DFT results

Compound  System  Functional  Remark  Highest hydrogen mode frequency, harmonic [cm^-1]  Bader charge of the hydrogen atom [e]
low-density a-InGaZnO<sub>4</sub> (5.24 g/cm³) with interstitial H  charge -1, with H bonded to In at 1.73 Å, and 2.70 Å from the nearest O  DFT (r2SCAN)  a learned potential made the glass; this method's wavenumbers just missed their lab check  1754  -0.33